Calculated properties

compound & space group & case & method & total spin magnetic moment of the cell [Bohr magnetons] & largest local magnetic moment (spin contribution) [Bohr magnetons] \\
\hline
Ba$_5$P$_4$ & Cmce & substitutional Si impurity at the P site (Si$_{P}$) (next to 1 P), sublattice concentration 1/16 & r2SCAN+D3(BJ)-ATM & 1 & 0.186 \\
Mo3VSe6Te2 & Cm & Al substituting for Mo (next to 6 Se), 1 in 6 & HSE12s & 4.731 & 1.639 \\
BiSeO$_3$Cl & P2$_1$2$_1$2$_1$ & neutral interstitial F atom (F$_{i}$), simulation box of 24 atoms & DFT (r2SCAN) & 1 & 0.205 \\
zinc-blende MgS & - & neutral Mg-site vacancy (V$_{Mg}$), simulation box of 54 atoms & SOGGA11 & 2 & 0.231 \\